First-principles data

[PET-OMat-S (machine-learned potential)] NiPt2Si2 [P3m1, trigonal]: average volume per atom = 15.8 A^3/atom
[WC] PbCdAg2O4 [P2/m, monoclinic]: N(E) within ~0.2 eV of EF = 0.234 states/eV per atom
[vdW-DF-cx] PdMnFe2 [Fm-3m, cubic], at 10 GPa: total magnetic moment per atom = 1.81 Bohr magnetons per atom
[PBEsol] Cd2Mg2Cs4Sb3As [Fmm2, orthorhombic], at 0.5 GPa (remark: doubtful: the gap is so narrow that the bands may be inverted): electron effective mass = 0.18 m_0
[LDA] ZrCo2Si2 [I4/mmm, tetragonal]: heat of formation = -0.93 eV/atom
[HSE06] HfSc5N6 [C2/m, monoclinic], -1.5% uniaxial strain along [100], other dimensions held: N(E) within ~0.4 eV of EF = 0.102 states/eV per atom
[r²SCAN+D3(BJ)+SOC] In2W3O12 [Pbcn], +1.5% biaxial strain in the (001) plane: theoretical energy band gap = 5.04 eV
[r²SCAN+SOC] LaAu5 [F-43m]: heat of formation = -0.54 eV/atom